[r²SCAN] BiCu₃O₆ (bismuth copper oxide) (space group #65): V/N = 11.2 Å3/atom
[r²SCAN] Au₄Cd₁₀As (gold cadmium arsenide) (space group #166): V/N = 23.1 Å3/atom
[r²SCAN+U] ZnMnTi₂O₆ (zinc manganese titanium oxide) (space group #146): V/N = 10.5 Å3/atom
[r²SCAN] CRu₂SiY (space group #63): V/N = 14.9 Å3/atom